Calculations on solid Os(cod)(C7H5F3) (C7H5F3 has SMILES FC(F)(F)c1ccccc1) (molecular crystal, s.g. P212121, 4 f.u. per primitive cell, hypothetical, ruthenium-analogue packing) with rev-vdW-DF2 yield a mean Os-C bond length of 2.217 Å, a shortest intermolecular C-H contact of 2.50 Å, a shortest intermolecular H-H contact of 2.17 Å, a shortest intermolecular F-H contact of 2.50 Å and a shortest intermolecular Os-C contact of 4.25 Å.
With r2SCAN, we obtain for an O atom (bonded to 3 In and 1 Zn; 2.78 Å from the defect) (the higher in coupling of 2 such) at an O vacancy (charge 0; the missing O was bonded to 3 In; nearest metals In at 1.5 Å, In at 1.9 Å, In at 2.7 Å, In at 2.8 Å and Zn at 2.9 Å) in amorphous indium zinc oxide with an atomic In:Zn ratio of 5:1 (remark: such values missed their lab check; a learned potential made the glass) a quadrupole coupling C_Q of ¹⁷O of 2.91 MHz and a field-gradient asymmetry η of 0.87.
Calculations on a vertically stacked bilayer of HfSSe over SnS2 (HfSSe ordered Se-Hf-S from below) in AbC AbC stacking (stacking sequence read from the bottom up, capital letters denote anions, lattice-matched by strain) with rev-vdW-DF2 (remark: not checked against measurements) yield a valence band maximum relative to the vacuum above of -5.926 eV and a conduction band minimum relative to the vacuum above of -5.405 eV.
Calculations on an O atom (bonded to 2 In and 1 Zn; to 3 In and 1 Zn without the defect; 2.76 Å from the defect) at an O vacancy with one H 3.2 Å away (charge -1; as H on metal; the missing O was bonded to 1 In, 1 Ga and 1 Zn; the metals nearest to the vacant site are In at 1.7 Å, In at 2.0 Å, In at 2.3 Å, Zn at 2.3 Å and Zn at 3.7 Å) in non-crystalline In–Ga–Zn oxide with [In]:[Ga]:[Zn] = 5:1:6 with HSE06 on r²SCAN geometries (remark: such values missed their lab check; a learned potential made the glass; the structure isn't a minimum in HSE06; metals trap two of the electrons, and in HSE06 such forms are almost never as stable as charge +1) yield a quadrupole coupling C_Q of ¹⁷O of 4.69 MHz.
Calculations on a C atom (bonded to 2 C and N) of intact adsorbed aniline on bare In0.5Ga0.5As (110) substrate (surface coverage 0.69 nm⁻²) with PBEsol ΔSCF on r²SCAN+rVV10 geometries (remark: its lab check passed, but had no case like this; the alloy is an ordered stand-in; less sure, as electrons probably drifted into a level that the hole pulls down) yield a core-level C 1s binding energy (from the vacuum level of the adsorbate-free surface, calibrated to one measured line) of 290.99 eV.
With DD-r²SCAN, we obtain for Sr incorporated on the Zr sublattice in monoclinic ZrO2 (P21/c, monoclinic) (total spin moment of 0 μB in the 0 charge state and 1 μB in the -1 charge state, with a metastable structure in the -1 charge state) (remark: one charge is never the lowest (negative U)) a transition level above valence band (0/-1) of 1.90 eV and a transition level below conduction band (0/-1) of 4.11 eV.
Calculations on the removal of one surface atom as SiF4(g) on initially bare Si(111), with adatoms and rest atoms (2×2), after adsorbing 19.5 F per nm² (1.53 nm² cell) with HSE06//r²SCAN+rVV10 (remark: not checked against measurements; a rebuilt layer, which a real surface needn't reach; an upper bound) yield a removal energy (at the easiest site found, with any ligands taken from the surface) of 0.87 eV.
With HSE06 (partly with r²SCAN force constants) + T-matrix and Boltzmann transport, we obtain for Ag incorporated on the Si sublattice in 4H-SiC (P63mc, hexagonal) (4H, Si(h) site, charge state -1, 2 unpaired electrons, free-carrier scattering neglected, directionally averaged) (remark: the same calculation in r2SCAN missed its lab check on dopants that give free carriers; the defect's scattering is probably a little low; leaves out scattering by the defect's spin or reorientation; may not be converged in the phonon mesh; rough, as it's largely extrapolated to long waves; rough, as its electronic state depends on the k-points; the force constants are rough) a lattice thermal conductivity at 300 K (1e21 defects/cm³) of 37.4 W/(m K).
Calculations on the surface obtained by adsorbing 6.2 HBr per nm² on the bare (111) face of bixbyite-structured Y2O3 (1.94 nm² supercell) with r²SCAN+rVV10 (remark: a rebuilt layer, which a real surface needn't reach; from a provisional projection) yield a mean ICOHP of the intact back bonds to Y before the modification (surface O bonded to 1 H of the added atoms) of -4.45 eV and a mean ICOHP of the intact back bonds to Y after the modification (surface O bonded to 1 H of the added atoms) of -2.91 eV.
Calculations on NiCl2(ad) → NiCl(ad) + Cl(ad) on Al/Ni-terminated NiAl(110) precovered with 22.4 × 10¹⁴ Ni atoms/cm² (supercell area of 0.94 nm²) with optB88-vdW//rev-vdW-DF2 (remark: this method puts whole depositions too far uphill; the surface itself rearranges; the layer rearranges into a higher form than its reference, and a lower one may exist; an adsorbed state may be short-lived; the layer rearranges into a lower form than its reference) yield a reaction energy (each species adsorbed separately) of -0.27 eV.
Calculations on the reaction O-SnBr3* + H2O → O-SnBr2(OH)* + HBr (co-reactant's ligand exchange; following O-H* + SnBr4 → O-SnBr3* + HBr; the grafted Sn is bonded to one O of the surface) on OH-terminated α-cristobalite SiO2(101) with 4.9 OH nm⁻² as single silanols (cell area 1.63 nm²) with r²SCAN+rVV10 yield a zero-point correction to the activation barrier (from the adsorbed state) of -0.15 eV, a zero-point correction to the transition-state energy (relative to the separated reactants) of -0.01 eV, a zero-point correction to the adsorption energy before reaction of 0.14 eV and a zero-point correction to the reaction energy (from the separated reactants to the separated products) of -0.04 eV.
Calculations on an O atom (bonded to 2 In and 1 Ga; 2.89 Å from the defect) at an O vacancy with one H 2.0 Å away (charge -1; as H on metal; the missing O was bonded to 3 In and 1 Ga; the metals nearest to the vacant site are Ga at 1.8 Å, In at 1.8 Å, In at 2.2 Å, In at 2.4 Å and Ga at 3.8 Å) in non-crystalline In–Ga–Zn oxide with [In]:[Ga]:[Zn] = 3:2:1 with LAK on r²SCAN geometries (remark: such values missed their lab check; a learned potential made the glass; it may ionize in a larger cell; metals trap two of the electrons, and in HSE06 such forms are almost never as stable as charge +1) yield a quadrupole coupling C_Q of ¹⁷O of 4.66 MHz.
Calculations on Os solute in MoSi2 (molybdenum silicide) (I4/mmm, tetragonal) (element-rich limits at μi = μi(pure element) or where a vacancy formation energy reaches zero, other compounds neglected) with RPBE on r²SCAN geometries (remark: not checked against measurements; may not be converged with the cell's size; this route is in doubt) yield an equilibrium activation energy of diffusion as an interstitial, from its most stable site (Mo-rich) of 7.23 eV and an equilibrium activation energy of diffusion as an interstitial, from its most stable site (Si-rich) of 8.61 eV.
With r²SCAN with HSE06 band edges, we obtain for interstitial Si in MgAl2O4 spinel (Fd-3m) (remark: a lower state may be missing; a charge may not be stable; the host's gap may be too narrow) a transition level above valence band (0/-1) of 6.13 eV, a transition level below conduction band (0/-1) of 1.05 eV, a transition level above valence band (-1/-2) of 6.32 eV and a transition level below conduction band (-1/-2) of 0.86 eV.
With r²SCAN+rVV10, we obtain for Si- and Ce-codoped o-ZrO2 (Pca2₁), Si at 3.12% and Ce at 3.12% of the cation sublattice (zero stress, single Zr30SiCeO64 SQS, homogeneous polarization switching via the tetragonal phase) (remark: not checked against measurements; the path passes a structure below both polar states; probably an upper bound) a switching barrier of 8.2 meV per formula unit.
Calculations on gaseous Zn(SiMe3) (name: (trimethylsilyl)zinc) with binary-encounter-Bethe (BEB) theory on Hartree-Fock orbitals with an ωB97M-V threshold (remark: this method missed its lab check) yield a peak total electron-impact ionization cross section of 16.0 Å².